freestanding Hf0.5Zr0.5O2 membrane with (011) faces and 8 cation layers, derived from the polar oIII polymorph (Pca2_1), polarization along c, alternating Hf/Zr cation planes, biaxially strained by -1.5%, bare surfaces / r2SCAN+rVV10 (remark: not checked against measurements; it may have no barrier to the lower form; only metastable) / spacing between cation layers 1 and 2 (counted from the polarization's positive face): 1.384 Å / spacing between cation layers 2 and 3 (counted from the polarization's positive face): 2.032 Å / spacing between cation layers 3 and 4 (counted from the polarization's positive face): 1.743 Å / spacing between cation layers 4 and 5 (counted from the polarization's positive face): 2.064 Å / spacing between cation layers 5 and 6 (counted from the polarization's positive face): 1.514 Å / spacing between cation layers 6 and 7 (counted from the polarization's positive face): 2.065 Å